Q: What does DFT-PBEsol give for Mg1 O2 Zn1 in No. 166 (uniaxial strain ε = -3% along [0001])?
A: The lattice constant a is 3.030 angstrom, the lattice constant c is 14.18 angstrom, the mass per unit volume is 5.376 g/cc, the mean distance to the closest neighbouring atom is 2.102 angstrom, the d_min(O–first shell) is 2.093 angstrom and the largest O–ligand distance in the first coordination shell is 2.129 angstrom.

Q: What does PBE+D4 give for Hg2PCl in P3m1?
A: The V/N is 28.7 Å³ per atom.